| Crystal | System | Method | Remark | Fermi level above the monoclinic HfO2 VBM at which charge states +4 and +3 have equal formation energy [eV] | Fermi level above the monoclinic HfO2 VBM at which charge states +3 and +2 have equal formation energy [eV] |
|---|---|---|---|---|---|
| an O vacancy with added N near the interface of monoclinic HfO2(001) on amorphous SiO2 | 2.5 Å into the monoclinic HfO2 from interface 1 | r2SCAN | one site in one model; includes a wider rearrangement of the stack; the same calculation in HSE06 missed its lab check | 0.15 | 0.27 |